Compound & Symmetry & Method & net spin moment [μB per atom] \\
\hline
Pb5Re2O12 & P-1 & r2SCAN+rVV10 & 0.00 \\
rhombohedral SrSn2N2 & #160 & r2SCAN & 0.00 \\
KBaAg & Cmcm & PBE & 0.00 \\
monoclinic Eu2CuCoO6 & #12 & r2SCAN+U & 1.40 \\